Calculated properties

According to HSE06 hybrid DFT, RuRhInSn (Pmmm, orthorhombic) has a computed electronic band gap of 0.00 eV.

At the r2SCAN meta-GGA level, Co2Ni6Pt (C2/m, monoclinic) shows a computed electronic band gap of 0.00 eV.

At the HSE06 hybrid DFT level, C10H16Cl2N4O8 (P-1, triclinic) shows a computed electronic band gap of 6.00 eV.

According to HSE06 hybrid DFT, Na2Rh2GeS6 (C2/m, monoclinic) has a computed electronic band gap of 2.63 eV.